Computed values

formula; theory; remark; distance to the nearest Cu atom (at the easiest hop's saddle) [Å]; height above the clean surface's outermost atom (at the easiest hop's saddle) [Å]; Bader charge (at the easiest hop's saddle) [e]; magnitude of its Hirshfeld spin moment (at the easiest hop's saddle) [μB]
isolated Ru adatom on Cu(111) with 25% In in the top layer; r2SCAN+rVV10; "functionals disagree on its spin; the added element's arrangement is assumed"; 2.29; 1.18; -0.12; 2.00